When gaseous Si(nBu)F3 (name: butyltrifluorosilane) is calculated with binary-encounter-Bethe (BEB) theory on Hartree-Fock orbitals with an ωB97M-V threshold (remark: not checked against measurements), the electron-impact total ionization cross section (TICS) at 12 eV is 0.0537 Å², the electron-impact total ionization cross section (TICS) at 15 eV is 0.680 Å², the electron-impact total ionization cross section (TICS) at 20 eV is 3.05 Å², the electron-impact total ionization cross section (TICS) at 30 eV is 7.95 Å², the electron-impact total ionization cross section (TICS) at 50 eV is 12.8 Å² and the electron-impact total ionization cross section (TICS) at 70 eV is 14.3 Å².
We ran binary-encounter-Bethe (BEB) theory on Hartree-Fock orbitals with an ωB97M-V threshold on gaseous InH2F (name: fluorodihydridoindium) (remark: not checked against measurements) and found that its electron-impact total ionization cross section (TICS) at 12 eV is 0.0641 Å², its electron-impact total ionization cross section (TICS) at 15 eV is 0.486 Å², its electron-impact total ionization cross section (TICS) at 20 eV is 1.57 Å², its electron-impact total ionization cross section (TICS) at 30 eV is 3.13 Å², its electron-impact total ionization cross section (TICS) at 50 eV is 4.77 Å² and its electron-impact total ionization cross section (TICS) at 70 eV is 5.33 Å².